DFT results

1T-vanadium(IV) sulfide was studied in r2SCAN + SOC, where its orbital contribution to the V magnetic moment with spins oriented along the c axis equals -0.013 μ_B and its orbital magnetic moment of vanadium with spins along the a axis equals -0.019 μ_B.
Within r2SCAN meta-GGA, Y2Cu2Au (No. 127) is found to have a plasma frequency ωp of 4.33 eV, a root-mean-square Fermi velocity of 4.32 ×10⁵ m/s, a product of electrical resistivity ρ and carrier mean free path λ of 12.9 ×10⁻¹⁶ Ω m², a smallest principal plasma frequency of 4.15 eV, a maximum plasma frequency of 4.69 eV and a best-axis ρλ of 10.3 ×10⁻¹⁶ Ω m².
Sc4CNS2 (P2/m) was studied in r2SCAN meta-GGA, where its C-site Vzz equals 0.20 ×10²¹ V/m², its EFG asymmetry (C) equals 0.33, its N-site Vzz equals -0.27 ×10²¹ V/m², its EFG asymmetry (N) equals 0.62, its absolute value of eQV_zz/h at the nitrogen nucleus equals 0.132 MHz and its highest NQR transition frequency for N equals 0.119 MHz.
Within r2SCAN + SOC, AgAlGeS4 (No. 82) is found to have a spin splitting of the valence band of 27 meV and a spin-splitting energy ΔE (CB) of 0.00 meV.